DFT results

bare anatase TiO2(101), N atom (bonded to H, N and C; donating an H bond to O) of intact adsorbed benzotriazole, coverage 0.86 per nm²
functional: r2SCAN+rVV10
N-H bond distance: 1.04 Å
interatomic distance between bonded N atoms: 1.35 Å
N-C bond distance: 1.35 Å
d(H···O) of the donated H-bond: 1.70 Å
vertical distance above the highest heavy atom of the adsorbate-free surface: 1.8 Å

Pd(111) (clean surface), N atom (in NH2; bonded to 2 H, and to 2 Pd of the surface) of the adsorbed product of the step NH3 → NH2* + H* (NH3 dissociates at a bond to H), coverage 0.95 per nm²
functional: r2SCAN+rVV10
remark: the product may have lower forms
N-H bond distance: 1.02 Å
N–Pd bond length to the surface: 2.05 Å
vertical distance above the highest heavy atom of the adsorbate-free surface: 1.6 Å